Calculated properties

With PBEsol, we obtain for PbMoF6 (R-3, No. 148) an E_f of -2.43 eV atom⁻¹.